| Formula | Space group | System | Theory | Remark | Result |
|---|---|---|---|---|---|
| Cs3MoO3F3 | R3, rhombohedral | O-site P, 1 in 9 | r2SCAN+D3(BJ) | - | net spin moment of the cell 1 μB; largest spin moment on one atom 0.501 μB |
| KLi2F3 | I4/mmm, tetragonal | neutral F vacancy defect (4-fold site), 54-atom cell | r2SCAN+D3(BJ) | - | net spin moment of the cell 1 μB; largest spin moment on one atom 0.019 μB |
| LiLa2FeO6 | R-3, rhombohedral | Li-site Au, 1 in 4 | SCAN+rVV10 | not the ground state | net spin moment of the cell 14 μB; largest spin moment on one atom 3.202 μB |
| fergusonite YTaO4 | C2/c, monoclinic | Ta-site Ge, 1 in 4 | r2SCAN+D3(BJ) | - | net spin moment of the cell 1 μB; largest spin moment on one atom 0.181 μB |
| orthorhombic AgCNS | Pnnm, orthorhombic | Ag-site Se, 1 in 8 | EV93 | - | net spin moment of the cell 1 μB; largest spin moment on one atom 0.301 μB |
| 3R-MoS2 | R3m, rhombohedral | S-site I (site 2 of 2), 1 in 32 | DD-RSH-CAM | - | net spin moment of the cell 1 μB; largest spin moment on one atom 0.339 μB |
| YAlO3 perovskite | - | Al-site W, 1 in 8 | mTASK | - | net spin moment of the cell 3 μB |
| α-V2O5 | Pmmn, orthorhombic | O-site As (2-fold site), 1 in 20 | PBEsol | - | net spin moment of the cell 5 μB; largest spin moment on one atom 0.991 μB |
| GaSb | - | Ga-site Ta, 12.5% Ta | LDA | - | net spin moment of the cell 0.000 μB; largest spin moment on one atom 0.000 μB |
| Sr3CaS4 | P4/mmm | N substituting for S (next to 6 Sr), 1 in 16 | rev-vdW-DF2 | - | net spin moment of the cell 1.002 μB; largest spin moment on one atom 0.535 μB |
| fergusonite YNbO4 | C2/c, monoclinic | Nb-site Lu, 1 in 4 | r2SCAN | - | net spin moment of the cell 2 μB; largest spin moment on one atom 0.583 μB |
| rhombohedral LaGaO3 | R-3c, rhombohedral | La-site vanadium, 1 in 6 | BEEF-vdW | - | net spin moment of the cell 2 μB; largest spin moment on one atom 1.821 μB |